Simulation summary

Task: estimate the HSE06@PBE result for hexagonal cadmium selenide ([0001] axis strained uniaxially by +3%).
Answer: theoretical smallest direct gap 1.324 eV
Experimentally, unstrained CdSe (hexagonal, P63mc) has a band gap of 1.74 eV.

Q: What does PBE give for Zr3Ti2N5 (C2/m) (-1.5% biaxial strain in the (100) plane)?
A: The longest distance from Zr to its first shell of neighbours is 2.305 Å and the strain normal to the (100) plane is 0.907 %.

Task: estimate the LDA result for CdIn2SnO4 (P-3m1) (remark: doubtful).
Answer: density of states at the Fermi level 0.246 states/eV per atom

Q: What does HSE03 give for BaCaHf2O6 (Amm2)?
A: The theoretical band gap is 4.98 eV.